Q: What does RPBE//rev-vdW-DF2 give for CH3OH adsorbed on Ir(111) with an Cl precoverage of 7.8 nm⁻² (periodic surface cell of 1.03 square nanometres) (remark: the same calculation in rev-vdW-DF2 missed its lab check on clean surfaces; the layer rearranges into a higher form than its reference, and a lower one may exist; the search may have missed a lower arrangement of the layer)?
A: The ΔE_ads (negative for stable adsorption) is 0.39 eV and the adsorption energy difference from the bare surface (positive if weaker) is 0.43 eV.

Q: What does GGA-PBEsol give for an arsenic-on-phosphorus substitution in c-boron monophosphide (charge-neutral)?
A: The on-site IFC of As (isotropic) is 21.7 eV/Å².

Q: What does PBEsol on r²SCAN geometries give for an Ru atom dissolved interstitially in amorphous Ru70Ta30 (relaxation started from the biggest holes in the network, averaged over sites) (remark: not checked against measurements; a learned potential made the glass)?
A: The heat of solution relative to bulk Ru is 0.08 eV.

Q: What does HSE06 on r²SCAN+rVV10 geometries give for the polar Pca2₁ phase of Hf0.5Zr0.5O2 with 3.12 cat.% C (zero stress, single Zr16Hf15CO64 SQS, homogeneous polarization switching via Pbcm, O ions crossing the cation planes)?
A: The calculated energy gap (at the transition state) is 5.01 eV.

Q: What does ωB97M-V/SMD//B3LYP-D4 give for silicon–hydrogen bond cleavage by the OH⁻ ion in water for silicon modeled as a SiH(SiH3)2-H cluster (extra explicit waters: 2, etchant: 1 M, mechanism: associative) (remark: this method missed its lab check; no saddle was found, so a constrained structure stands in for it)?
A: The ΔG(isolated reactants → transition state 2) for cleavage of the Si–H bond at 25 °C is 62.2 kJ mol⁻¹.

Q: What does PBE0-D3(BJ)//ωB97X-D3(BJ) give for gaseous RuO(OH)2 (name: dihydroxooxoruthenium) (remark: not checked against measurements; a ground state's spin is unsure)?
A: The first vertical ionization energy is 9.61 eV, the adiabatic IP is 9.24 eV, the EA (vertical) is 1.78 eV and the EA_ad is 1.96 eV.

Q: What does ωB97X-D3(BJ) give for gaseous Hf(OEt)2⁻ (doublet, anion of: diethoxohafnium)?
A: The net atomic charge of hafnium in the Hirshfeld scheme is -0.19 e, the Hirshfeld charge on each ethoxo ligand is -0.41 e, the integrated spin density on the Hf atom (Hirshfeld partitioning) is 0.99 and the Hirshfeld spin population on each ethoxo ligand is 0.01.

Q: What does HSE06 on r²SCAN geometries give for an O atom (bonded to 2 Ga and 2 Zn; 3.01 Å from the defect) at interstitial H (charge -1; as a hydroxyl; nearest metals Zn at 2.4 Å, In at 2.7 Å, In at 2.8 Å, Ga at 2.8 Å and Ga at 3.0 Å) in amorphous In-Ga-Zn oxide (In:Ga:Zn = 1:3:2) (remark: such values missed their lab check; a learned potential made the glass; it may ionize in a larger cell; metals trap two of the electrons, and in HSE06 such forms are almost never as stable as charge +1)?
A: The oxygen-17 quadrupolar coupling C_Q is 2.29 MHz.

Q: What does ωB97M-V/SMD//B3LYP-D4 give for the aqueous cleavage of the Si-O bond of Si(OH)3-OSi(OH)3 (a cluster model of SiO2) by water (helped by H2SO4) (3 further explicit waters, etchant at 1 mol/L, its parts already together, associative path) (remark: this method missed its lab check)?
A: The relative electronic energy of the product complex (separated reactants set to zero) is -37.2 kJ mol⁻¹.

Task: estimate the HSE06+rVV10 on r²SCAN+rVV10 geometries result for one magnesium atom on an unsupported, defect-free monolayer of 1T-SnS2 (remark: the same calculation in r2SCAN+rVV10 missed its lab check; may not be converged).
Answer: energy of the transition state for crossing the sheet, with the free atom as zero 1.37 eV

Q: What does r²SCAN+rVV10//rev-vdW-DF2 give for Ru(dmbd)(CO)3 adsorbed on Al-terminated RuAl(100) precovered with 4.3 C2H5 per nm² (1.61 nm² cell, dmbd: 2,3-dimethylbutadiene) (remark: the same calculation in rev-vdW-DF2 missed its lab check on clean surfaces; it binds differently on the clean surface)?
A: The adsorption energy difference from the bare surface (positive if weaker) is 0.58 eV.

Q: What does GGA-PBEsol give for P42/nmc tetragonal ZrO2, Dy on 12.5% of cation sites, compensating O vacancies on 3.12% of O sites (zero pressure, one Zr28Dy4O62 SQS) (remark: not checked against measurements)?
A: The ε∞ (mean) is 5.42.